Computed values

Within HSE06, hexagonal Pd$_{2}$Ge is found to have a D(E) averaged from about 0.2 eV below to about 0.2 eV above E$_{F}$ of 0.163 states/eV per atom.
IrCu$_{2}$Al$_{4}$ (Cmmm) (P = 6 GPa) was studied in v2-sregTM, where its D(E) averaged from about 0.2 eV below to about 0.2 eV above E$_{F}$ equals 0.239 states/eV per atom.
Within SCAN, β1-trinickel silicide (+2.4% shear deformation between [110] and [001]) is found to have a D(E) averaged from about 0.2 eV below to about 0.2 eV above E$_{F}$ of 0.534 states/eV per atom, an average band velocity magnitude at E$_{F}$ of 1.587 10⁵ m/s, a strain energy per atom of 3.061 meV per atom and a τ$_{shear}$ of 3.963 GPa.
Within rev-vdW-DF2, CaAg6Ge2 (P4/mmm) (+2% biaxial strain in the (001) plane) is found to have a D(E) averaged from about 0.2 eV below to about 0.2 eV above E$_{F}$ of 0.279 states/eV per atom.